First-principles data

Task: estimate the r2SCAN+rVV10 with HSE06 band edges result for GaSb(110) contacted by Ti5Te4(100) (remark: this method failed a lab check: a barrier's change between two metals on one substrate).
Answer: electron barrier 0.54 eV and hole barrier 0.07 eV

Q: What does r2SCAN+rVV10 give for the PtP2(100)/ZnAl2O4(100) interface?
A: The shortest distance across is 1.62 Å and the interface dipole is -0.27 eV.

Task: estimate the r2SCAN+rVV10 with HSE06 band edges result for Fm-3m Co(100) on F-43m AlP(100) (remark: this method failed a lab check: a barrier's change between two metals on one substrate).
Answer: electron barrier 1.31 eV and hole barrier 0.96 eV

Q: What does r2SCAN with HSE06 band edges give for LaCo5/4H-SiC(0001) (remark: this method failed its lab check)?
A: The electron barrier is 1.12 eV and the hole barrier is 2.02 eV.

Task: estimate the r2SCAN+rVV10 with HSE06 band edges result for P2O5(100) grown on Te(10-10).
Answer: valence offset (film less substrate) -6.18 eV and conduction offset (film less substrate) 1.01 eV

Task: estimate the r2SCAN+rVV10 with HSE06 band edges result for I41/amd ZrSiO4(110) on Cmc21 Al4CO4(010).
Answer: valence offset (film less substrate) -0.58 eV and conduction offset (film less substrate) 0.70 eV

Q: What does r2SCAN+rVV10 with HSE06 band edges give for AlGaAs2(100) [zincblende (110)] grown on BeTe(110) (remark: not checked against measurements)?
A: The valence offset (film less substrate) is 0.11 eV and the conduction offset (film less substrate) is -0.53 eV.

Q: What does DFT-r2SCAN give for the crystalline Ti3ZrN4/a-HfSiO4 interface, with 2 interfacial O atoms per nm² (remark: a learned potential made the glass; this method failed its lab check)?
A: The effective work function is 4.493 eV.

Task: estimate the dielectric-dependent PBE0 result for the interface between a-Ga0.7Ba0.3O1.35 and Si (remark: a learned potential made the glass; this method failed its lab check).
Answer: computed insulator gap 5.065 eV

Task: estimate the r2SCAN+rVV10 result for I41md TaAs(101) on Pm-3m LaPd3(110).
Answer: work of separation 3.06 J/m², shortest distance across 2.46 Å and contact potential 0.43 eV

Task: estimate the r2SCAN+rVV10 result for a film of Ir(111) on fluorite-structured PbF2(110) (remark: this method failed a lab check: a work of adhesion's change between two substrates).
Answer: work of separation 0.67 J/m², work of adhesion (at most twice the metal's surface energy) 0.67 J/m² and contact angle 140 degrees

Q: What does DFT-HSE06 give for fluorine on an interstitial interface site of an Er3Si5(11-21) film on Si(001) (1.69·10¹⁴ at./cm²) (remark: a lone dopant may differ; an idealized interface; the same calculation in r2SCAN failed its lab check)?
A: The segregation energy (from the interior of Si) is -2.68 eV, the segregation energy (from the interior of Er3Si5) is -0.71 eV and the partition energy (inside Er3Si5 less inside Si) is -1.97 eV.